* titanium silicide (TiSi) in Cmmm, (100) face, film thickness 10.9 Å: GGA-PBE DOS within ~0.2 eV of EF 0.637 states/eV per atom
* W₂Mo₂SeTe₇ in Pm: PBE+D3(BJ) DOS within ~0.4 eV of EF 0.321 states/eV per atom
* ZrSnTe4 in P2/m, sheet, 1 layer: RPBE (remark: doubtful) DOS within ~0.2 eV of EF 0.305 states/eV per atom
* α-cristobalite SiO₂(001) slab, film thickness 8.5 Å: LDA electron affinity χ 4.47 eV; vs expt.: SiO2 (phase not stated): electron affinity = 0.9 eV
* Ag₄Br₃Cl in Pm-3m, Li_Ag (next to 4 Br and 2 Cl), substitution level 1/16: SevenNet-l3i5 (machine-learned potential) energy of substitution -2.47 eV
* In₃P₂As(11-20) slab in P3m1, film thickness 4.2 Å: r²SCAN E_vac − E_VBM 5.51 eV
* Na₄SrCaV₈O₂₄ in P422: PET-OMAD-S+D3(BJ) (machine-learned potential) bulk modulus B0 48 GPa
* Nb₂AlC MAX phase: r²SCAN DOS within ~0.2 eV of EF 0.376 states/eV per atom
* SnGe₂Te₃(010) slab in Cm, film thickness 6.5 Å: GGA-PBE electron affinity χ 4.26 eV
* GaAlNAs in R3m, neutral V_N, simulation box of 28 atoms: GGA-PBEsol average outward displacement of the defect's nearest neighbors -0.159 Å, largest host-atom relaxation distance 1.600 Å
* GeYSbTe4, sheet: r²SCAN (remark: doubtful) E_vac − E_VBM 3.57 eV
* L10 PdPt in P4/mmm: EAM (force field) bulk modulus B0 269 GPa